Computed values

| Crystal | Space group | System | Theory | Remark | Result |
|---|---|---|---|---|---|
| InAlP2 (P-4m2) at a substitutional Cd doping level of 1.4×10²¹/cm³ (12.5% of In positions) | - | ordered alloy, periodic dopants in charge state q = 0, undoped lattice parameters from r2SCAN, w/o SOC | r2SCAN | the same calculation in HSE06 missed its lab check | Drude effective mass for an equal density of holes in the rigid bands of the undoped host 0.694 m_0; unscreened plasmon energy of the undoped host at matched hole density in the rigid-band approximation (RBA) 1.64 eV |
| InGaZnO4 (IGZO) | P2/m | N atom occupying an O lattice site adjacent to a Li atom occupying a Zn lattice site, ordered-cation cell, O site, neighbours 2 Ga + 2 Zn, d_avg = 2.03 Å, M = 2 μB (q = +2), M = 1 μB (q = +1), metastable at q = +1 | HISS | one charge is never the lowest (negative U); such values missed their lab check | E_em for electron capture at q = +2 (vertical, if radiative) 0.58 eV; vertical photoionization energy for electron emission from charge state +1 3.90 eV; vertical emission energy for radiative hole capture at charge state +1 0.15 eV; vertical photoionization energy for hole emission from charge state +2 3.46 eV |
| MgO (magnesium oxide) | Fm-3m | Ga atom occupying a Mg lattice site adjacent to a B atom occupying a Mg lattice site, charge +1, spin 1/2, about Cs symmetry, nucleus: O with 5 Mg at 1.97 to 2.05 Å, 2.76 Å from the atom with the most spin | HSE06 | this charge is never the stable one | ¹⁷O HFC principal value A_ii (lowest in magnitude) -36.6 MHz; ¹⁷O A-tensor eigenvalue of intermediate magnitude -36.6 MHz; ¹⁷O principal hyperfine coupling constant (largest in magnitude) -50.3 MHz; core contribution to the ¹⁷O Fermi contact term 2.88 MHz |
| interstitial B near the interface of HfO2/SiO2 on Si(001) (model 2) | - | 0.0 Å into the amorphous SiO2 from interface 3, the second interface of SiO2 with HfO2, bonded to 2 O at charge +3, bonded to 2 Hf + 1 O at charge -1, Fermi level at the VBM of Si, against α-rhombohedral B | r2SCAN | one site in one model; a lower electronic state wasn't relaxed; not checked against measurements | formation energy (q = -1) 4.77 eV |
| SiO2 on the polar faces of GaN | - | added O atom (bonded to 3 Ga at 1.89 to 1.90 Å; 1.0 Å into the GaN from the interface at the N face (000-1) of GaN) at an N dangling bond (backed by three Ga) with O in place of the N (charge 0; 1.0 Å into the GaN from the interface at the N face (000-1) of GaN) in a stack | r²SCAN ΔSCF on HSE06 geometries | atoms' shifts narrowly missed their lab check; one small model of the interface; includes this model's interface dipole | O 1s core-electron binding energy shift (ΔCEBE), zeroed at the interior average of the amorphous SiO2 film without the defect -0.52 eV |
| SiHCl3* → SiCl3* + H* on Si-terminated tetragonal WSi2(112) with 14.5 preadsorbed Si atoms/nm² | - | A = 1.24 nm² | RPBE//rev-vdW-DF2 | an adsorbed state may be short-lived; the search may have missed a lower arrangement of the layer; the reactant is unbound in this method, so this means little | E_a from the adsorbed reactant 0.61 eV |
| bare W(110) | - | etch step CH3F(g) → CH3 (on 3 W) + F (on 1 W) (CH3F breaking its C-F bond), 1.13 nm² cell | r²SCAN+rVV10 | not checked against measurements | adsorption energy of the unreacted molecule (negative = exothermic) -0.47 eV; ΔE from the separated reactants to the product -2.90 eV |
| Mo(110), with half a layer of O in threefold hollows (2×1) | - | surface O atom (bonded to 3 Mo, and to Si of the adsorbate; 0.2 Å above the adsorbate-free surface's top heavy atom) beside reacted SiH2(NEt2)2 (split into C8H21N2Si (on O) and H (on Mo)), coverage 0.55 per nm² | r²SCAN on r²SCAN+rVV10 geometries | other products may be lower | Bader charge on O in the ground state -1.42 e; QTAIM charge of O in the presence of the core hole, including the hole's charge -0.91 e |
| N_O defect in a-Ga-Zn-O (Ga/Zn = 1/2) | - | mean of 3 sites, coordination of the replaced O: 2 Ga + 1 Zn | HSE06 | a learned potential made the glass; not checked against measurements, and a related check on crystals missed; the RPA puts such levels lower in energy | (+/-) thermodynamic transition level below the conduction band edge 1.38 eV |
| homogeneous gas reaction in which RuF5 and SiCl4 swap ligands to yield RuClF4 and SiCl3F | - | - | ωB97X-D3(BJ) | - | interatomic distance R(Ru-Cl) of the newly created bond in the first product 2.14 Å; Mayer bond order of the new Ru-Cl bond in the first product 1.23; Hirshfeld partial charge on the Ru atom of the first product 0.91 e; length of the newly formed Si–F bond in the second product 1.58 Å; Mayer bond order (MBO) of the newly formed Si–F bond in the second product 1.18; Hirshfeld partial charge q(Si) in the second product 0.42 e |
| V_Si with 2 H atoms added, near the interface of Si4O5N2 on Si(001) | - | distance from interface 1 into the Si: 3.4 Å | HISS | one site in one model; one charge is only metastable; the same calculation in HSE06 missed its lab check | E_t − E_v (+2/+1), Si -0.18 eV; E_t − E_v (-1/-2), Si 1.70 eV |
| interstitial hydrogen in amorphous indium–gallium–tin–zinc oxide, In:Ga:Sn:Zn = 2:1:1:2 | - | simulation cell of 145 atoms, sample ID 5 | r2SCAN | a learned potential made the glass; the activation energy is too high, to judge by measurements on In-Ga-Zn oxides | activation energy for long-range migration out of the deepest trap site, charge +1 1.23 eV |
| wurtzite aluminum nitride | - | O atom occupying a N lattice site adjacent to a Li atom occupying an Al lattice site, charge +1, spin 1, about Cs symmetry, nucleus: Al with 4 N at 1.87 to 1.92 Å, 1.92 Å from the atom with the most spin, mean of 2 alike | DD-PBE0 on HSE06 geometries | the isotropic part lacks core polarization | ²⁷Al isotropic hyperfine coupling constant -11.8 MHz; ²⁷Al dipolar hyperfine coupling b (A_∥ = a_iso + 2b) 0.98 MHz |
| Ti2CN | I4_1/amd | Ni hopping between interstitial positions, ordered alloy | optB86b-vdW on r²SCAN geometries | not checked against measurements | E_m along [100] 1.26 eV; E_m (3D) 1.45 eV; dissolution energy of Ni at the rate-limiting saddle point (reference: bulk nickel) 6.50 eV |
| Al on Si's site near the interface of Si3N4 on the polar faces of Al0.25Ga0.75N | - | 0.8 Å into the amorphous Si3N4 from interface 2, the N face, (000-1), of Al0.25Ga0.75N against Si3N4, at a site bonded to 4 N | TASK | one site in one model; shallow levels aren't counted | most stable defect charge state with the Fermi energy at the valence-band maximum of Al0.25Ga0.75N 0.00 e; equilibrium charge state with E_F at the conduction band edge of Al0.25Ga0.75N -1 e |
| (OH + H)/Si(100)-(2×1) with one pair on every dimer and all pairs oriented alike along the row | - | band of the Si-O stretch of OH bonded to Si (2 modes per cell) at the reacting site before the step O-H* + O-MoO2Cl* → (O)2MoO2* + HCl (earlier: MoO2Cl2 binds at O-H and loses Cl as HCl), simulation cell of 1.2 nm² | rev-vdW-DF2 | - | d_avg of the bonds involved in the stretching mode 1.675 Å |
| ZnEt2 adsorbed on Pt(111), with a quarter layer of O in fcc hollows (2×2) | - | coverage 0.94 per nm², intact | vdW-DF2 | not checked against measurements; at best metastable, as a reacted form is lower in r2SCAN+rVV10 | adsorption energy (negative if bound) -0.71 eV |
| amorphous oxide with a metal composition of In:Ga:Zn = 10:1:1 | - | O atom (bonded to 2 In and 1 Ga at 1.91 to 2.25 Å), defect-free, melt-quenched sample 6 | r2SCAN | such values missed their lab check; a learned potential made the glass | ¹⁷O quadrupole coupling constant (C_Q) 4.77 MHz; electric field gradient asymmetry parameter 0.51 |
| one Ne atom on free-standing graphene with a trivacancy | - | - | HSE06-D3(BJ) on r²SCAN+rVV10 geometries | r2SCAN+rVV10 missed its lab check on the few such cases measured; assumes that the spin changes freely; partly strain, at r2SCAN+rVV10's lattice constant | penetration barrier relative to the physisorption minimum 2.88 eV |
| amorphous In-Ga-Zn oxide (In:Ga:Zn = 1:3:2) | - | Ga atom (bonded to 4 O; 3.56 Å from the defect) at an O vacancy holding one H (charge -1; as H on metal; the missing O was bonded to 2 Ga and 1 Zn; nearest metals Ga at 1.5 Å, Ga at 1.7 Å, Zn at 2.3 Å, Ga at 3.2 Å and Ga at 3.3 Å) | r2SCAN | not checked against measurements; a learned potential made the glass; metals trap two of the electrons, and in HSE06 such forms are almost never as stable as charge +1; without the cell's charged background, about 0.2 eV higher per unit of positive charge; with the core hole its sign may differ | initial-state ΔBE(Ga 1s) vs. the Ga mean in the defect-free film 0.08 eV; Ga 1s binding energy shift without final-state effects, relative to the same atom in the absence of the defect -0.08 eV |
| wet-etch step in which aqueous F⁻ breaks the Si-Sn bond of the SiGeSn cluster model SiH2(OH)-SnH3 | - | microsolvated by 3 extra waters, 1 mol/L etchant, associative route | DLPNO-CCSD(T)/CBS//B3LYP-D4 plus ωB97M-V/SMD solvation | this method missed its lab check; rough, as its top isn't a saddle | ΔG‡(25 °C, largest rise from reactants or any earlier minimum) 41.8 kJ/mol; log10 of the pseudo-first-order Eyring rate constant per bond in s⁻¹ at 25 °C and 1 mol/L etchant 5.5 |
| alpha-cristobalite SiO2 (101) surface carrying 4.9 × 10¹⁴ single silanols/cm² | - | band of the C-O stretch of CO bonded to Ru (the lower in wavenumber of 2 such; one mode per cell) at the reacting site after the step O-Ru(C5H5)(CO)2* + H2O → O-Ru(OH)(CO)2* + CpH (earlier: RuCpEt(CO)2 binds at O-H and loses Et as C2H6), simulation cell of 1.6 nm² | rev-vdW-DF2 | not checked against measurements; the product may have lower forms | IR band intensity per simulation cell (electric field along the surface normal) 92 km/mol |
| glassy Y2Si2O7 | - | one Ar atom, at one cell's bottleneck, in a ring of 3 Y, 3 Si and 6 O atoms, centred 1.81 Å from the nearest atom of the undisturbed glass, closest contact Ar to O 2.54 Å | PBE0-D3(BJ) on r²SCAN+rVV10 geometries | not checked against measurements; a learned potential made the glass; bonds of the glass change | energy barrier for permeation from the gas phase to the highest saddle point on the most favourable path through the glass 4.09 eV; energy barrier for diffusion along the easiest path through the glass (highest point minus lowest-energy site) 3.73 eV |
| gaseous TaH2Cl | - | name: chlorodihydridotantalum | binary-encounter-Bethe (BEB) theory on G0W0 levels//ωB97X-D3(BJ) | not checked against measurements | maximum total electron-impact ionization cross section 10.1 Å²; energy of the electron-impact ionisation cross-section maximum 62 eV |